{"compound": "BaP2S4Si3", "space_group": "No. 15", "method": "r2SCAN+rVV10", "formation enthalpy [eV per atom]": -0.9}
{"compound": "GeNi3Te2", "space_group": "No. 194", "method": "PBE", "formation enthalpy [eV per atom]": -0.3}
{"compound": "AgCl6FeRb2", "space_group": "No. 225", "method": "r2SCAN+U+rVV10", "formation enthalpy [eV per atom]": -1.5}
{"compound": "Au4CsSb2", "space_group": "No. 55", "method": "r2SCAN+rVV10", "formation enthalpy [eV per atom]": -0.2}
{"compound": "Nb2SSe3", "space_group": "No. 156", "method": "r2SCAN+rVV10", "formation enthalpy [eV per atom]": -1.1}
{"compound": "Ag3F8", "space_group": "No. 14", "method": "r2SCANh", "formation enthalpy [eV per atom]": -1.2}
{"compound": "lithium zinc orthogermanate (Li2ZnGeO4)", "space_group": "No. 7", "method": "HSE06", "formation enthalpy [eV per atom]": -2.0}
{"compound": "DyIS", "space_group": "No. 59", "method": "rev-vdW-DF2", "formation enthalpy [eV per atom]": -1.9}
{"compound": "MgPd2Sn", "space_group": "No. 225", "method": "PBE", "formation enthalpy [eV per atom]": -0.7}
{"compound": "Ba2HfO6Sn", "space_group": "No. 164", "method": "HSE06", "formation enthalpy [eV per atom]": -2.8}
{"compound": "Li2BaTe2", "space_group": "I4/mmm", "method": "PBE", "formation enthalpy [eV per atom]": -1.3}
{"compound": "TlPrHg2Te4", "space_group": "P-3m1", "method": "r2SCAN+rVV10", "formation enthalpy [eV per atom]": -0.7}